Computed values

amorphous Si3N4 with 4.3 NH2 and 4.3 NH per nm², reaction [C2H4S2]H* + MoO2Cl2 → [C2H4S2]MoO2Cl* + HCl at a full inhibitor layer of 1,2-ethanedithiol (bound by ethanedithiol + NH2* → C2H5S2* + NH3; 3.4 per nm²), 1.16 nm² cell, gas at 10 Pa / transition-state theory on r²SCAN+rVV10 (remark: not checked against measurements; its edge-sharing tetrahedra may be unusually reactive; one patch of a glass that a learned potential made; the reference layer relaxed to a lower form; the slab has a lower form; with estimated vibrations) / log10 of the net turnover frequency in s⁻¹ at 250 °C, neglecting competing reactions -2.8 / log10 of the net turnover frequency in s⁻¹ at 400 °C, neglecting competing reactions -2.3 / log10 of the net turnover frequency in s⁻¹ at 550 °C, neglecting competing reactions -2.0
methylated amorphous SiO2 (a model of SiOCH), with 2.8 Si-CH3 and 1.4 OH per nm², reaction O-H* + Si(nPr)(OMe)3 → O-Si(nPr)(OMe)2* + MeOH (Si(nPr)(OMe)3 = trimethoxy(propyl)silane), 1.45 nm² cell, gas at 10 Pa / transition-state theory on r²SCAN+rVV10 (remark: this method missed its lab check on sticking probabilities; one patch of a glass that a learned potential made; the saddle covers only part of the step; the slab may have a lower form) / log10 of the net turnover frequency in s⁻¹ at 150 °C, neglecting competing reactions -7.9 / log10 of the net turnover frequency in s⁻¹ at 250 °C, neglecting competing reactions -7.3 / log10 of the net turnover frequency in s⁻¹ at 350 °C, neglecting competing reactions -6.9 / log10 of the net turnover frequency in s⁻¹ at 450 °C, neglecting competing reactions -6.6